Relaxed structures from a DFT study of the reaction AlMe3 → AlMe2* + Me* (dissociative adsorption) on bare α-quartz SiO2(0001), closed by siloxane bridges

They can include metastable forms, forms that only their symmetry keeps from distorting, and reference structures, such as a clean host or a free molecule. Many lattices were held, and may come from another functional. Learned potentials proposed many of the starting structures, and made any amorphous part.

A slab (1 Al, 3 C, 23 H, 77 O and 35 Si atoms), relaxed in r2SCAN+rVV10 with the first 56 atoms held:
139
Lattice="12.8783 0 0 -6.4392 11.153 0 0 0 25" pbc="T T F"
O 4.898 0.035 6
H 0.004 0.703 6.009
O 0.299 1.628 6
H 8.283 2.296 6.009
O 8.578 3.222 6
H 3.683 3.89 6.009
O 3.978 4.815 6
H -0.916 5.483 6.009
O -0.621 6.408 6
H 7.363 7.076 6.009
O 7.658 8.001 6
H 2.764 8.669 6.009
O 3.058 9.595 6
H -1.836 10.263 6.009
H 6.634 0.006 6.192
H 2.035 1.599 6.192
H 10.314 3.192 6.192
H 5.714 4.786 6.192
H 1.115 6.379 6.192
H -3.484 7.972 6.192
H 4.794 9.565 6.192
O 7.541 0.274 6.441
O 2.942 1.867 6.441
O -1.658 3.46 6.441
O 6.621 5.054 6.441
O 2.022 6.647 6.441
O -2.578 8.24 6.441
O 5.701 9.833 6.441
Si 4.106 0.968 7.098
Si -0.493 2.562 7.098
Si 7.786 4.155 7.098
Si 3.186 5.748 7.098
Si -1.413 7.342 7.098
Si 6.866 8.935 7.098
Si 2.267 10.528 7.098
O 9.677 0.514 7.697
O 5.077 2.107 7.697
O 0.478 3.7 7.697
O 8.757 5.293 7.697
O 4.157 6.887 7.697
O -0.442 8.48 7.697
O -5.042 10.073 7.697
O -0.869 1.538 8.291
O 7.41 3.131 8.291
O 2.81 4.724 8.291
O -1.789 6.317 8.291
O 6.49 7.911 8.291
O 1.891 9.504 8.291
O -2.709 11.097 8.291
Si 10.744 0.739 8.89
Si 6.144 2.333 8.89
Si 1.545 3.926 8.89
Si -3.054 5.519 8.89
Si 5.224 7.113 8.89
Si 0.625 8.706 8.89
Si -3.974 10.299 8.89
O 4.712 10.438 9.447
O 6.54 0.882 9.462
O 1.946 2.472 9.453
O 10.224 4.065 9.457
O 5.638 5.665 9.462
O 1.021 7.25 9.454
O -3.565 8.848 9.456
O 10.158 1.572 10.138
O 5.557 3.176 10.137
O 0.944 4.756 10.131
O -3.643 6.354 10.135
O 4.632 7.947 10.134
O 0.037 9.54 10.136
O -4.58 11.129 10.128
Si 1.854 1.476 10.712
Si 10.146 3.074 10.72
Si 5.55 4.675 10.725
Si 0.934 6.257 10.715
Si -3.649 7.856 10.719
Si 4.626 9.451 10.713
Si 0.025 11.04 10.723
O 7.71 0.245 11.689
O 0.546 1.589 11.665
O 3.107 1.813 11.675
O 8.83 3.178 11.668
O -1.491 3.433 11.691
O 4.247 4.81 11.685
O 6.773 5.031 11.721
O -0.374 6.367 11.669
O 2.185 6.597 11.678
O 7.914 7.961 11.665
O -2.407 8.21 11.692
O 3.311 9.569 11.656
O 5.871 9.803 11.683
O -1.284 11.14 11.676
Si 7.839 0.309 13.306
Si 0.513 1.436 13.293
Si 3.239 1.893 13.29
Si 8.797 3.011 13.293
Si -1.362 3.507 13.308
Si 4.184 4.603 13.299
Si 6.932 5.086 13.331
Si -0.407 6.214 13.297
Si 2.318 6.687 13.291
Si 7.872 7.809 13.29
Si -2.282 8.283 13.31
Si 3.274 9.397 13.281
Si 5.995 9.879 13.299
Si -1.323 10.986 13.302
O 4.291 3.046 13.649
O 8.879 1.46 13.705
O -0.33 4.663 13.711
O 7.95 6.255 13.702
O 3.365 7.838 13.66
O -1.247 9.435 13.717
O -5.85 11.035 13.704
O 6.52 8.458 13.845
O 1.923 10.039 13.847
O 3.766 0.486 13.858
O 6.388 0.592 13.942
O -0.831 2.092 13.859
O 1.791 2.194 13.923
O 7.442 3.657 13.851
O 10.059 3.781 13.936
O 2.847 5.271 13.855
O -1.754 6.867 13.86
O 0.87 6.971 13.93
O -3.738 8.564 13.937
O 4.541 10.156 13.928
O 5.465 5.343 14.014
H 4.894 8.058 16.012
H 3.289 3.871 16.226
H 4.808 2.964 16.346
H 7.771 4.543 16.342
Al 5.338 5.52 16.352
H 7.848 6.308 16.443
H 3.374 7.245 16.412
C 4.453 7.249 16.601
C 4.297 3.883 16.652
C 7.262 5.43 16.731
H 4.159 3.808 17.741
H 4.582 7.531 17.655
H 7.341 5.359 17.826

A slab (1 Al, 3 C, 23 H, 77 O and 35 Si atoms), relaxed in r2SCAN+rVV10 with the first 56 atoms held:
139
Lattice="12.8783 0 0 -6.4392 11.153 0 0 0 25" pbc="T T F"
O 4.898 0.035 6
H 0.004 0.703 6.009
O 0.299 1.628 6
H 8.283 2.296 6.009
O 8.578 3.222 6
H 3.683 3.89 6.009
O 3.978 4.815 6
H -0.916 5.483 6.009
O -0.621 6.408 6
H 7.363 7.076 6.009
O 7.658 8.001 6
H 2.764 8.669 6.009
O 3.058 9.595 6
H -1.836 10.263 6.009
H 6.634 0.006 6.192
H 2.035 1.599 6.192
H 10.314 3.192 6.192
H 5.714 4.786 6.192
H 1.115 6.379 6.192
H -3.484 7.972 6.192
H 4.794 9.565 6.192
O 7.541 0.274 6.441
O 2.942 1.867 6.441
O -1.658 3.46 6.441
O 6.621 5.054 6.441
O 2.022 6.647 6.441
O -2.578 8.24 6.441
O 5.701 9.833 6.441
Si 4.106 0.968 7.098
Si -0.493 2.562 7.098
Si 7.786 4.155 7.098
Si 3.186 5.748 7.098
Si -1.413 7.342 7.098
Si 6.866 8.935 7.098
Si 2.267 10.528 7.098
O 9.677 0.514 7.697
O 5.077 2.107 7.697
O 0.478 3.7 7.697
O 8.757 5.293 7.697
O 4.157 6.887 7.697
O -0.442 8.48 7.697
O -5.042 10.073 7.697
O -0.869 1.538 8.291
O 7.41 3.131 8.291
O 2.81 4.724 8.291
O -1.789 6.317 8.291
O 6.49 7.911 8.291
O 1.891 9.504 8.291
O -2.709 11.097 8.291
Si 10.744 0.739 8.89
Si 6.144 2.333 8.89
Si 1.545 3.926 8.89
Si -3.054 5.519 8.89
Si 5.224 7.113 8.89
Si 0.625 8.706 8.89
Si -3.974 10.299 8.89
O 10.25 4.062 9.428
O 0.975 7.223 9.399
O -3.567 8.83 9.403
O 6.526 0.874 9.466
O 1.92 2.464 9.456
O 5.712 5.707 9.534
O 4.645 10.427 9.462
O 10.145 1.57 10.129
O 5.581 3.196 10.134
O -3.63 6.337 10.145
O 4.622 7.951 10.129
O 0 9.517 10.129
O -4.562 11.12 10.146
O 0.987 4.766 10.158
Si 1.847 1.474 10.72
Si 10.113 3.079 10.692
Si 0.878 6.281 10.692
Si -3.674 7.855 10.672
Si 4.605 9.44 10.726
Si -0.003 11.018 10.712
Si 5.523 4.684 10.785
O 4.019 4.823 11.454
O 8.762 3.215 11.574
O -0.448 6.323 11.637
O 7.852 7.951 11.556
O 7.711 0.132 11.665
O 0.54 1.579 11.679
O 3.097 1.833 11.681
O -1.538 3.409 11.693
O 2.06 6.855 11.656
O -2.455 8.265 11.657
O 3.327 9.428 11.742
O 5.837 9.905 11.665
O -1.299 11.149 11.683
O 6.455 4.943 12.054
Si 3.981 4.713 13.062
Si 8.68 3.001 13.193
Si 7.792 7.725 13.169
Si 7.856 0.27 13.272
Si 0.491 1.448 13.306
Si 3.232 1.977 13.288
Si -1.462 3.491 13.311
Si -0.566 6.216 13.264
Si 2.106 6.722 13.257
Si -2.399 8.329 13.276
Si 5.987 9.886 13.276
Si -1.335 11.018 13.31
Si 3.271 9.341 13.358
O 8.909 1.433 13.564
O 4.216 3.214 13.606
O 2.538 5.212 13.579
O 7.895 6.21 13.62
O -0.477 4.686 13.737
O 6.432 8.399 13.699
O -1.373 9.468 13.742
O -5.884 11.041 13.736
O 7.295 3.472 13.782
Si 6.745 5.042 13.817
O -1.906 6.889 13.805
O -3.879 8.582 13.841
O 3.819 0.615 13.9
O 6.419 0.552 13.935
O -0.859 2.103 13.868
O 1.772 2.208 13.933
O 9.939 3.758 13.887
O 5.035 5.699 13.881
O 0.684 7.025 13.919
O 3.245 7.752 13.871
O 1.927 10.013 13.887
O 4.544 10.085 13.98
Al 4.431 6.695 15.378
C 6.708 5.025 15.723
H 6.025 4.258 16.106
H 3.124 4.567 16.118
H 7.709 4.773 16.087
H 6.471 5.981 16.214
H 6.257 8.438 16.156
H 2.116 5.989 16.295
C 3.148 5.628 16.381
C 5.236 8.143 16.398
H 4.619 9.048 16.369
H 3.41 5.698 17.444
H 5.231 7.8 17.44

A slab (1 Al, 3 C, 23 H, 77 O and 35 Si atoms), relaxed in r2SCAN+rVV10 with the first 56 atoms held:
139
Lattice="12.8783 0 0 -6.4392 11.153 0 0 0 25" pbc="T T F"
O 4.898 0.035 6
H 0.004 0.703 6.009
O 0.299 1.628 6
H 8.283 2.296 6.009
O 8.578 3.222 6
H 3.683 3.89 6.009
O 3.978 4.815 6
H -0.916 5.483 6.009
O -0.621 6.408 6
H 7.363 7.076 6.009
O 7.658 8.001 6
H 2.764 8.669 6.009
O 3.058 9.595 6
H -1.836 10.263 6.009
H 6.634 0.006 6.192
H 2.035 1.599 6.192
H 10.314 3.192 6.192
H 5.714 4.786 6.192
H 1.115 6.379 6.192
H -3.484 7.972 6.192
H 4.794 9.565 6.192
O 7.541 0.274 6.441
O 2.942 1.867 6.441
O -1.658 3.46 6.441
O 6.621 5.054 6.441
O 2.022 6.647 6.441
O -2.578 8.24 6.441
O 5.701 9.833 6.441
Si 4.106 0.968 7.098
Si -0.493 2.562 7.098
Si 7.786 4.155 7.098
Si 3.186 5.748 7.098
Si -1.413 7.342 7.098
Si 6.866 8.935 7.098
Si 2.267 10.528 7.098
O 9.677 0.514 7.697
O 5.077 2.107 7.697
O 0.478 3.7 7.697
O 8.757 5.293 7.697
O 4.157 6.887 7.697
O -0.442 8.48 7.697
O -5.042 10.073 7.697
O -0.869 1.538 8.291
O 7.41 3.131 8.291
O 2.81 4.724 8.291
O -1.789 6.317 8.291
O 6.49 7.911 8.291
O 1.891 9.504 8.291
O -2.709 11.097 8.291
Si 10.744 0.739 8.89
Si 6.144 2.333 8.89
Si 1.545 3.926 8.89
Si -3.054 5.519 8.89
Si 5.224 7.113 8.89
Si 0.625 8.706 8.89
Si -3.974 10.299 8.89
O 6.494 0.854 9.418
O 10.287 4.071 9.414
O 0.973 7.236 9.424
O -3.551 8.842 9.432
O 1.893 2.46 9.474
O 5.689 5.69 9.521
O 4.654 10.439 9.489
O 10.144 1.589 10.124
O 1.003 4.793 10.136
O -3.644 6.336 10.14
O 4.594 7.945 10.118
O -0.015 9.521 10.121
O -4.606 11.11 10.127
O 5.667 3.17 10.184
Si 1.783 1.452 10.721
Si 10.145 3.1 10.68
Si 5.387 4.66 10.727
Si 0.958 6.296 10.735
Si -3.642 7.851 10.691
Si 4.57 9.428 10.737
Si -0.039 11.023 10.682
O 3.851 4.622 11.231
O 8.774 3.303 11.536
O 7.672 0.208 11.613
O 2.161 6.947 11.635
O 7.896 7.951 11.599
O -1.339 11.152 11.65
O 0.475 1.528 11.682
O 3.022 1.769 11.709
O -1.531 3.415 11.714
O -0.353 6.294 11.708
O -2.41 8.212 11.673
O 3.282 9.494 11.734
O 5.824 9.786 11.69
O 6.153 5.085 12.092
Si 3.513 4.544 12.811
O 1.95 4.854 12.985
Si 8.73 3.041 13.145
Si 7.809 0.37 13.213
Si 2.257 6.55 13.221
Si 7.853 7.714 13.208
Si 0.421 1.377 13.31
Si 3.149 1.904 13.318
Si -1.456 3.479 13.337
Si -0.433 6.159 13.337
Si -2.302 8.291 13.291
Si 5.954 9.802 13.301
Si -1.347 11.033 13.279
Si 3.174 9.423 13.354
O 8.917 1.481 13.494
O 4.065 3.222 13.559
Si 6.771 5.022 13.6
O 3.934 5.931 13.606
O 7.944 6.153 13.579
O 7.336 3.516 13.729
O -1.315 9.487 13.714
O -5.923 10.973 13.733
O 6.482 8.347 13.773
O 3.797 0.572 13.919
O 6.369 0.68 13.858
O -0.926 2.045 13.861
O 9.941 3.784 13.894
O -0.509 4.641 13.852
O -1.76 6.899 13.861
O -3.79 8.511 13.884
O 1.864 10.156 13.878
O 1.699 2.1 13.979
O 0.848 6.886 13.981
O 3.024 7.935 13.97
O 4.515 10.059 13.98
C 5.982 5.203 15.257
Al 3.874 6.921 15.326
H 5.085 4.612 15.436
H 5.882 6.252 15.558
H 2.087 5.006 15.754
H 6.757 4.814 15.929
H 5.828 8.545 16.126
C 2.597 5.808 16.297
C 4.869 8.153 16.463
H 1.816 6.436 16.739
H 4.223 9.018 16.665
H 3.129 5.342 17.137
H 5.036 7.656 17.427

A slab (1 Al, 3 C, 23 H, 77 O and 35 Si atoms), relaxed in r2SCAN+rVV10 with the first 56 atoms held:
139
Lattice="12.8783 0 0 -6.4392 11.153 0 0 0 25" pbc="T T F"
O 4.898 0.035 6
H 0.004 0.703 6.009
O 0.299 1.628 6
H 8.283 2.296 6.009
O 8.578 3.221 6
H 3.683 3.89 6.009
O 3.978 4.815 6
H -0.916 5.483 6.009
O -0.621 6.408 6
H 7.363 7.076 6.009
O 7.658 8.001 6
H 2.764 8.669 6.009
O 3.058 9.595 6
H -1.836 10.263 6.009
H 6.634 0.006 6.192
H 2.035 1.599 6.192
H 10.314 3.192 6.192
H 5.714 4.786 6.192
H 1.115 6.379 6.192
H -3.484 7.972 6.192
H 4.794 9.565 6.192
O 7.541 0.274 6.441
O 2.942 1.867 6.441
O -1.658 3.46 6.441
O 6.621 5.053 6.441
O 2.022 6.647 6.441
O -2.578 8.24 6.441
O 5.701 9.833 6.441
Si 4.106 0.968 7.098
Si -0.493 2.562 7.098
Si 7.786 4.155 7.098
Si 3.187 5.748 7.098
Si -1.413 7.341 7.098
Si 6.866 8.935 7.098
Si 2.267 10.528 7.098
O 9.677 0.513 7.697
O 5.077 2.107 7.697
O 0.478 3.7 7.697
O 8.757 5.293 7.697
O 4.157 6.887 7.697
O -0.442 8.48 7.697
O -5.042 10.073 7.697
O -0.869 1.538 8.291
O 7.41 3.131 8.291
O 2.81 4.724 8.291
O -1.789 6.317 8.291
O 6.49 7.911 8.291
O 1.891 9.504 8.291
O -2.709 11.097 8.291
Si 10.744 0.739 8.89
Si 6.144 2.333 8.89
Si 1.545 3.926 8.89
Si -3.054 5.519 8.89
Si 5.225 7.113 8.89
Si 0.625 8.706 8.89
Si -3.974 10.299 8.89
O 4.714 10.438 9.444
O 6.542 0.882 9.46
O 1.947 2.472 9.452
O 10.221 4.066 9.458
O 5.637 5.663 9.46
O 1.021 7.25 9.454
O -3.56 8.848 9.451
O 10.156 1.572 10.136
O 5.551 3.174 10.134
O 0.94 4.755 10.129
O -3.645 6.356 10.133
O 4.632 7.947 10.133
O 0.038 9.542 10.135
O -4.579 11.129 10.128
Si 1.856 1.476 10.711
Si 10.145 3.074 10.721
Si 5.547 4.673 10.72
Si 0.932 6.255 10.713
Si -3.648 7.859 10.715
Si 4.627 9.452 10.71
Si 0.026 11.041 10.723
O 3.31 9.578 11.649
O 7.709 0.251 11.69
O 0.548 1.589 11.665
O 3.109 1.816 11.673
O 8.832 3.176 11.673
O -1.489 3.432 11.69
O 4.247 4.812 11.682
O 6.775 5.019 11.712
O -0.376 6.367 11.667
O 2.184 6.588 11.677
O 7.914 7.978 11.656
O -2.405 8.208 11.689
O 5.871 9.804 11.682
O -1.285 11.142 11.674
Si 7.838 0.31 13.307
Si 0.516 1.433 13.291
Si 3.242 1.896 13.288
Si 8.8 3.013 13.299
Si -1.358 3.505 13.306
Si 4.189 4.607 13.296
Si 6.941 5.089 13.319
Si -0.406 6.214 13.294
Si 2.321 6.685 13.29
Si 7.876 7.815 13.28
Si -2.28 8.282 13.306
Si 3.274 9.4 13.273
Si 5.996 9.877 13.298
Si -1.322 10.986 13.3
O 4.294 3.05 13.647
O 3.369 7.84 13.641
O 8.877 1.462 13.71
O -0.325 4.662 13.705
O 7.967 6.257 13.669
O -1.243 9.434 13.71
O -5.847 11.032 13.7
O 6.522 8.454 13.843
O 1.922 10.039 13.842
O 3.765 0.486 13.853
O 6.386 0.595 13.94
O -0.829 2.088 13.855
O 1.793 2.194 13.921
O 7.449 3.666 13.859
O 10.065 3.78 13.938
O 2.855 5.274 13.861
O -1.754 6.866 13.857
O 0.872 6.973 13.926
O -3.735 8.57 13.93
O 4.541 10.157 13.924
O 5.474 5.354 14.002
H 4.62 8.052 16.066
H 5.202 2.972 16.25
H 7.987 5.057 16.23
H 3.577 3.672 16.317
Al 5.387 5.573 16.302
H 3.203 7.015 16.3
H 7.698 6.793 16.389
C 4.612 3.803 16.65
C 7.306 5.804 16.649
C 4.255 7.151 16.568
H 4.267 7.372 17.644
H 4.594 3.672 17.741
H 7.411 5.717 17.74

A slab (1 Al, 3 C, 23 H, 77 O and 35 Si atoms), relaxed in r2SCAN+rVV10 with the first 56 atoms held:
139
Lattice="12.8783 0 0 -6.4392 11.153 0 0 0 25" pbc="T T F"
O 4.898 0.035 6
H 0.004 0.703 6.009
O 0.299 1.628 6
H 8.283 2.296 6.009
O 8.578 3.221 6
H 3.683 3.89 6.009
O 3.978 4.815 6
H -0.916 5.483 6.009
O -0.621 6.408 6
H 7.363 7.076 6.009
O 7.658 8.001 6
H 2.764 8.669 6.009
O 3.058 9.595 6
H -1.836 10.263 6.009
H 6.634 0.006 6.192
H 2.035 1.599 6.192
H 10.314 3.192 6.192
H 5.714 4.786 6.192
H 1.115 6.379 6.192
H -3.484 7.972 6.192
H 4.794 9.565 6.192
O 7.541 0.274 6.441
O 2.942 1.867 6.441
O -1.658 3.46 6.441
O 6.621 5.053 6.441
O 2.022 6.647 6.441
O -2.578 8.24 6.441
O 5.701 9.833 6.441
Si 4.106 0.968 7.098
Si -0.493 2.562 7.098
Si 7.786 4.155 7.098
Si 3.187 5.748 7.098
Si -1.413 7.341 7.098
Si 6.866 8.935 7.098
Si 2.267 10.528 7.098
O 9.677 0.513 7.697
O 5.077 2.107 7.697
O 0.478 3.7 7.697
O 8.757 5.293 7.697
O 4.157 6.887 7.697
O -0.442 8.48 7.697
O -5.042 10.073 7.697
O -0.869 1.538 8.291
O 7.41 3.131 8.291
O 2.81 4.724 8.291
O -1.789 6.317 8.291
O 6.49 7.911 8.291
O 1.891 9.504 8.291
O -2.709 11.097 8.291
Si 10.744 0.739 8.89
Si 6.144 2.333 8.89
Si 1.545 3.926 8.89
Si -3.054 5.519 8.89
Si 5.225 7.113 8.89
Si 0.625 8.706 8.89
Si -3.974 10.299 8.89
O 4.714 10.438 9.445
O 6.541 0.881 9.458
O 1.947 2.472 9.452
O 10.221 4.065 9.456
O 5.637 5.664 9.461
O 1.024 7.251 9.453
O -3.565 8.847 9.452
O 10.154 1.571 10.136
O 5.554 3.174 10.135
O 0.942 4.755 10.129
O -3.645 6.355 10.133
O 4.631 7.947 10.133
O 0.037 9.54 10.135
O -4.577 11.129 10.129
Si 1.857 1.477 10.712
Si 10.143 3.073 10.719
Si 5.549 4.673 10.723
Si 0.934 6.256 10.713
Si -3.65 7.857 10.716
Si 4.627 9.451 10.711
Si 0.025 11.041 10.721
O 7.709 0.249 11.687
O 0.549 1.589 11.664
O 3.109 1.818 11.674
O 8.831 3.177 11.67
O -1.49 3.43 11.686
O 4.248 4.81 11.685
O 6.777 5.023 11.715
O -0.374 6.37 11.665
O 2.185 6.589 11.679
O 7.913 7.971 11.661
O -2.407 8.209 11.689
O 3.311 9.574 11.651
O 5.871 9.802 11.682
O -1.286 11.142 11.672
Si 7.838 0.31 13.304
Si 0.516 1.434 13.291
Si 3.241 1.897 13.289
Si 8.799 3.013 13.295
Si -1.359 3.504 13.302
Si 4.19 4.608 13.299
Si 6.938 5.089 13.324
Si -0.406 6.215 13.292
Si 2.32 6.685 13.292
Si 7.875 7.812 13.286
Si -2.281 8.283 13.306
Si 3.274 9.399 13.276
Si 5.996 9.878 13.299
Si -1.323 10.987 13.298
O 8.877 1.462 13.706
O 4.292 3.05 13.652
O -0.326 4.662 13.699
O 7.961 6.257 13.685
O 3.366 7.84 13.651
O -1.245 9.435 13.709
O -5.847 11.033 13.7
O 6.522 8.457 13.847
O 1.922 10.04 13.842
O 3.764 0.486 13.853
O 6.386 0.595 13.938
O -0.829 2.089 13.854
O 1.792 2.195 13.922
O 7.449 3.665 13.859
O 10.065 3.781 13.933
O 2.856 5.275 13.864
O -1.754 6.866 13.856
O 0.871 6.971 13.928
O -3.736 8.568 13.932
O 4.541 10.157 13.926
O 5.473 5.351 14.006
H 4.671 8.037 16.082
H 5.159 2.96 16.274
H 3.544 3.689 16.313
H 7.962 4.972 16.263
H 3.235 7.035 16.344
Al 5.385 5.555 16.365
H 7.728 6.714 16.458
C 4.289 7.159 16.611
C 4.574 3.795 16.673
C 7.31 5.732 16.704
H 4.305 7.411 17.681
H 4.526 3.648 17.761
H 7.422 5.619 17.793

A slab (1 Al, 3 C, 23 H, 77 O and 35 Si atoms), relaxed in r2SCAN+rVV10 with the first 56 atoms held:
139
Lattice="12.8783 0 0 -6.4392 11.153 0 0 0 25" pbc="T T F"
O 4.898 0.035 6
H 0.004 0.703 6.009
O 0.299 1.628 6
H 8.283 2.296 6.009
O 8.578 3.221 6
H 3.683 3.89 6.009
O 3.978 4.815 6
H -0.916 5.483 6.009
O -0.621 6.408 6
H 7.363 7.076 6.009
O 7.658 8.001 6
H 2.764 8.669 6.009
O 3.058 9.595 6
H -1.836 10.263 6.009
H 6.634 0.006 6.192
H 2.035 1.599 6.192
H 10.314 3.192 6.192
H 5.714 4.786 6.192
H 1.115 6.379 6.192
H -3.484 7.972 6.192
H 4.794 9.565 6.192
O 7.541 0.274 6.441
O 2.942 1.867 6.441
O -1.658 3.46 6.441
O 6.621 5.053 6.441
O 2.022 6.647 6.441
O -2.578 8.24 6.441
O 5.701 9.833 6.441
Si 4.106 0.968 7.098
Si -0.493 2.562 7.098
Si 7.786 4.155 7.098
Si 3.187 5.748 7.098
Si -1.413 7.341 7.098
Si 6.866 8.935 7.098
Si 2.267 10.528 7.098
O 9.677 0.513 7.697
O 5.077 2.107 7.697
O 0.478 3.7 7.697
O 8.757 5.293 7.697
O 4.157 6.887 7.697
O -0.442 8.48 7.697
O -5.042 10.073 7.697
O -0.869 1.538 8.291
O 7.41 3.131 8.291
O 2.81 4.724 8.291
O -1.789 6.317 8.291
O 6.49 7.911 8.291
O 1.891 9.504 8.291
O -2.709 11.097 8.291
Si 10.744 0.739 8.89
Si 6.144 2.333 8.89
Si 1.545 3.926 8.89
Si -3.054 5.519 8.89
Si 5.225 7.113 8.89
Si 0.625 8.706 8.89
Si -3.974 10.299 8.89
O 4.712 10.438 9.445
O 6.544 0.882 9.46
O 1.945 2.471 9.452
O 10.222 4.066 9.459
O 5.639 5.663 9.457
O 1.021 7.251 9.454
O -3.56 8.848 9.45
O 10.157 1.573 10.136
O 5.548 3.172 10.133
O 0.945 4.756 10.131
O -3.647 6.356 10.132
O 4.633 7.946 10.134
O 0.038 9.541 10.134
O -4.579 11.128 10.128
Si 1.855 1.476 10.711
Si 10.146 3.074 10.723
Si 5.547 4.672 10.716
Si 0.935 6.257 10.715
Si -3.648 7.859 10.714
Si 4.626 9.451 10.712
Si 0.027 11.041 10.722
O 7.71 0.248 11.689
O 0.548 1.587 11.666
O 3.108 1.816 11.673
O 8.835 3.177 11.676
O -1.488 3.432 11.691
O 4.245 4.814 11.677
O 6.776 5.013 11.709
O -0.372 6.366 11.67
O 2.186 6.596 11.68
O 7.913 7.979 11.655
O -2.405 8.206 11.689
O 3.311 9.571 11.653
O 5.87 9.804 11.683
O -1.284 11.143 11.674
Si 7.839 0.31 13.307
Si 0.517 1.431 13.293
Si 3.241 1.897 13.287
Si 8.802 3.013 13.301
Si -1.356 3.504 13.308
Si 4.19 4.609 13.29
Si 6.94 5.087 13.316
Si -0.404 6.213 13.297
Si 2.321 6.686 13.294
Si 7.875 7.813 13.279
Si -2.28 8.281 13.306
Si 3.274 9.398 13.278
Si 5.996 9.876 13.3
Si -1.323 10.987 13.3
O 4.291 3.052 13.645
O 8.877 1.462 13.71
O -0.322 4.66 13.707
O 7.965 6.255 13.665
O 3.368 7.84 13.655
O -1.245 9.434 13.709
O -5.845 11.03 13.701
O 6.521 8.452 13.843
O 1.923 10.04 13.844
O 3.766 0.488 13.854
O 6.387 0.593 13.941
O -0.828 2.086 13.856
O 1.793 2.192 13.924
O 7.452 3.668 13.863
O 10.068 3.779 13.943
O 2.855 5.272 13.857
O -1.752 6.865 13.858
O 0.872 6.97 13.931
O -3.736 8.567 13.931
O 4.542 10.154 13.93
O 5.474 5.35 13.998
H 5.369 2.926 16.158
H 8.028 5.143 16.219
H 4.512 7.95 16.154
Al 5.414 5.519 16.347
H 3.151 6.826 16.327
H 3.718 3.529 16.377
H 7.657 6.865 16.364
C 7.323 5.861 16.647
C 4.187 7.019 16.627
C 4.765 3.693 16.654
H 4.828 3.49 17.732
H 7.46 5.795 17.737
H 4.156 7.216 17.708

A slab (1 Al, 3 C, 23 H, 77 O and 35 Si atoms), relaxed in r2SCAN+rVV10 with the first 56 atoms held:
139
Lattice="12.8783 0 0 -6.4392 11.153 0 0 0 25" pbc="T T F"
O 4.898 0.035 6
H 0.004 0.703 6.009
O 0.299 1.628 6
H 8.283 2.296 6.009
O 8.578 3.222 6
H 3.683 3.89 6.009
O 3.978 4.815 6
H -0.916 5.483 6.009
O -0.621 6.408 6
H 7.363 7.076 6.009
O 7.658 8.001 6
H 2.764 8.669 6.009
O 3.058 9.595 6
H -1.836 10.263 6.009
H 6.634 0.006 6.192
H 2.035 1.599 6.192
H 10.314 3.192 6.192
H 5.714 4.786 6.192
H 1.115 6.379 6.192
H -3.484 7.972 6.192
H 4.794 9.565 6.192
O 7.541 0.274 6.441
O 2.942 1.867 6.441
O -1.658 3.46 6.441
O 6.621 5.054 6.441
O 2.022 6.647 6.441
O -2.578 8.24 6.441
O 5.701 9.833 6.441
Si 4.106 0.968 7.098
Si -0.493 2.562 7.098
Si 7.786 4.155 7.098
Si 3.186 5.748 7.098
Si -1.413 7.342 7.098
Si 6.866 8.935 7.098
Si 2.267 10.528 7.098
O 9.677 0.514 7.697
O 5.077 2.107 7.697
O 0.478 3.7 7.697
O 8.757 5.293 7.697
O 4.157 6.887 7.697
O -0.442 8.48 7.697
O -5.042 10.073 7.697
O -0.869 1.538 8.291
O 7.41 3.131 8.291
O 2.81 4.724 8.291
O -1.789 6.317 8.291
O 6.49 7.911 8.291
O 1.891 9.504 8.291
O -2.709 11.097 8.291
Si 10.744 0.739 8.89
Si 6.144 2.333 8.89
Si 1.545 3.926 8.89
Si -3.054 5.519 8.89
Si 5.224 7.113 8.89
Si 0.625 8.706 8.89
Si -3.974 10.299 8.89
O 4.714 10.438 9.447
O 6.541 0.882 9.459
O 1.947 2.472 9.453
O 10.223 4.065 9.457
O 5.637 5.664 9.462
O 1.022 7.251 9.454
O -3.565 8.847 9.453
O 10.156 1.571 10.137
O 5.554 3.175 10.136
O 0.943 4.755 10.13
O -3.644 6.355 10.134
O 4.631 7.947 10.133
O 0.036 9.541 10.135
O -4.577 11.129 10.129
Si 1.857 1.477 10.712
Si 10.145 3.073 10.72
Si 5.549 4.674 10.723
Si 0.934 6.256 10.714
Si -3.649 7.857 10.717
Si 4.627 9.451 10.712
Si 0.025 11.041 10.721
O 7.709 0.247 11.688
O 0.548 1.589 11.665
O 3.109 1.817 11.675
O 8.831 3.178 11.67
O -1.49 3.43 11.689
O 4.248 4.81 11.685
O 6.776 5.025 11.716
O -0.374 6.367 11.668
O 2.185 6.591 11.679
O 7.914 7.969 11.662
O -2.406 8.209 11.689
O 3.312 9.573 11.653
O 5.872 9.801 11.683
O -1.285 11.143 11.674
Si 7.838 0.309 13.305
Si 0.516 1.432 13.291
Si 3.241 1.896 13.289
Si 8.799 3.013 13.295
Si -1.359 3.503 13.306
Si 4.19 4.607 13.3
Si 6.936 5.088 13.325
Si -0.406 6.213 13.295
Si 2.32 6.685 13.292
Si 7.876 7.811 13.287
Si -2.28 8.282 13.306
Si 3.275 9.399 13.277
Si 5.998 9.876 13.3
Si -1.322 10.987 13.3
O 8.877 1.461 13.705
O 4.292 3.05 13.652
O -0.326 4.66 13.705
O 7.961 6.255 13.689
O 3.366 7.839 13.653
O -1.243 9.434 13.709
O -5.846 11.031 13.7
O 6.523 8.455 13.848
O 1.923 10.04 13.844
O 3.766 0.486 13.854
O 6.387 0.594 13.939
O -0.83 2.087 13.855
O 1.792 2.193 13.923
O 7.447 3.664 13.858
O 10.064 3.779 13.937
O 2.854 5.274 13.863
O -1.753 6.865 13.856
O 0.87 6.97 13.929
O -3.734 8.567 13.934
O 4.543 10.155 13.927
O 5.472 5.352 14.006
H 4.698 8.055 16.084
H 5.087 2.976 16.279
H 3.488 3.741 16.283
H 7.93 4.935 16.277
Al 5.367 5.564 16.373
H 3.243 7.085 16.361
H 7.727 6.682 16.455
C 4.301 7.188 16.62
C 4.511 3.824 16.665
C 7.294 5.71 16.714
H 4.333 7.445 17.688
H 4.438 3.679 17.752
H 7.411 5.608 17.803
